First-principles data

* Ti2FeRh [P4/mmm]: DFT (r2SCAN) electrons per atom (filled shells, Ti 3d) 2.8, band centre from the Fermi level (filled shells, Ti 3d) -2.44 eV, electrons per atom (filled shells, Fe 3d) 6.9, band centre from the Fermi level (filled shells, Fe 3d) -2.06 eV, electrons per atom (filled shells, Rh 4d) 8.3, band centre from the Fermi level (filled shells, Rh 4d) -3.81 eV
* Nb3PoCl7 [P63mc]: r2SCAN+rVV10 calculated least direct gap 0.83 eV, calculated band gap with spin-orbit coupling 0.74 eV
* Ir3Hf5 [P63/mcm, no. 193]: DFT (r2SCAN) resistivity times mean free path along worst axis 29.4 ×10⁻¹⁶ Ω m²
* Pt9Na3B5 [Cmcm, no. 63]: DFT (r2SCAN) nearest neighbours (Pt–B) 2.08 Å, nearest neighbours (Na–Na) 2.88 Å
* BiYCl6 [C2, no. 5]: hybrid DFT (HSE06) calculated band gap 5.06 eV
* PdNi3 [I4/mmm, no. 139]: DFT (r2SCAN) colour CIELAB (L*) 88, colour CIELAB (a*) -3, colour CIELAB (b*) 3, colour CIELAB (C*) 4
* Hf4C2AsTe [P-6m2]: DFT (r2SCAN) volume 16.6 Å³ per atom
* CuLaPCl [R-3m, no. 166]: r2SCAN+rVV10 energy above hull 55 meV/atom, cohesive energy 4.87 eV/atom, density 4.92 g/cm³
* chalcopyrite silver thioaluminate [I-42d, no. 122]: r2SCAN shifted to the HSE06 gap refractive index at 589 nm (across c) 2.38, refractive index at 589 nm (along c) 2.31 [experiment: refractive index = 2.3 (chalcopyrite)]
* Zn2AgRh [P4/mmm, no. 123]: DFT (r2SCAN) unscreened plasma energy of free electrons 4.95 eV, least unscreened plasma energy over polarisations 4.62 eV, lowest plasmon 13.06 eV, sunlight absorbed by an opaque piece 43 %, daylight through a 10 nm film 28 %, width of hyperbolic range 0.00 eV
* Cs2La2HfS6 [C2/m]: hybrid DFT (HSE06) calculated band gap 3.21 eV
* Ge4Se9 [Pca21, no. 29]: r2SCAN+rVV10 shifted to the HSE06 gap refractive index at long wavelengths 2.54, electronic permittivity 6.46, refractive index at 589 nm 2.78, birefringence at long wavelengths 0.240, birefringence at 589 nm 0.327, onset of direct absorption at 1 per μm 2.47 eV
* La2MnIr3 [R-3m]: DFT (r2SCAN) elastic constant (C11) 223 GPa, elastic constant (C12) 86.4 GPa, elastic constant (C13) 108 GPa, elastic constant (C33) 247 GPa, elastic constant (C44) 26.8 GPa, elastic constant (C14) 3.5 GPa
* GaRh6Sc5 [Immm, no. 71]: DFT (r2SCAN) field gradient Vzz (Ga) -0.61 ×10²¹ V/m², field gradient's asymmetry (Ga) 0.54, quadrupole coupling size (Ga) 2.50 MHz, highest NQR line (Ga) 1.31 MHz
* Na3Li3CrBr8 [C2/m]: r2SCAN+U+rVV10 field gradient Vzz (Cr) -8.17 ×10²¹ V/m², field gradient's asymmetry (Cr) 0.05, quadrupole coupling size (Cr) 29.6 MHz, highest NQR line (Cr) 14.8 MHz
* Pd3NbMg2 [P4/mmm, no. 123]: DFT (r2SCAN) mean Bader basin volume (Mg) 5.5 Å³, mean Bader basin volume (Nb) 14.7 Å³, mean Bader basin volume (Pd) 22.9 Å³